First-principles data

Q: What does strained cells' stresses (r²SCAN+U) give for TiSnO4 in Cmmm?
A: The longitudinal elastic stiffness given to AMSET is 366 GPa.

Q: What does strained cells' stresses (r²SCAN+rVV10) give for Ba3CeS7 in Imm2?
A: The longitudinal elastic stiffness given to AMSET is 79 GPa.

Q: What does strained cells' stresses (r²SCAN+rVV10) give for Mg3TeSe2 in Cc?
A: The longitudinal elastic stiffness given to AMSET is 67 GPa.

Task: estimate the strained cells' stresses (r²SCAN) result for SrAlSiN3 in P21.
Answer: longitudinal elastic stiffness given to AMSET 308 GPa

Task: estimate the strained cells' stresses (r²SCAN+rVV10) result for NaBeSb in P63/mmc.
Answer: longitudinal elastic stiffness given to AMSET 76 GPa

Q: What does strained cells' stresses (r²SCAN) give for spinel zinc indium sulfide (temperature: 900, bands: hse06, carriers: holes, doping: 19)?
A: The longitudinal elastic stiffness given to AMSET is 123 GPa.

Task: estimate the strained cells' stresses (r²SCAN) result for BiZn2VO6 in P-1.
Answer: longitudinal elastic stiffness given to AMSET 128 GPa

Q: What does strained cells' stresses (r²SCAN+rVV10) give for sulvanite-type Cu3NbTe4?
A: The longitudinal elastic stiffness given to AMSET is 71 GPa.

Q: What does strained cells' stresses (r²SCAN) give for Cu2TeSe3 in Cc?
A: The longitudinal elastic stiffness given to AMSET is 68 GPa.

Task: estimate the strained cells' stresses (r²SCAN+rVV10) result for Ga4GeSb2Se in I-42m.
Answer: longitudinal elastic stiffness given to AMSET 104 GPa

Task: estimate the strained cells' stresses (r²SCAN+rVV10) result for Bi4CdSe7 in P21/m (temperature: 900, bands: hse06, carriers: electrons, doping: 19).
Answer: longitudinal elastic stiffness given to AMSET 65 GPa

Q: What does strained cells' stresses (r²SCAN) give for PN2H in P212121?
A: The longitudinal elastic stiffness given to AMSET is 150 GPa.